Simulation summary

hexagonal BaCaNH [P6_3mc], +2.4% [0001] uniaxial strain / hybrid DFT (HSE06) / computed smallest direct gap 2.731 eV / energy relative to the unstrained cell 2.275 meV/atom / uniaxial stress, positive in tension 1.580 GPa
cubic lithium sulphide / DFT-PBEsol / computed smallest direct gap 4.223 eV
tetragonal AgY3As2Te2 [P-4m2] / optPBE-vdW / computed smallest direct gap 1.234 eV
tetragonal Na2MgBr2Cl2 [I4/mmm] / MN12-L / computed smallest direct gap 4.101 eV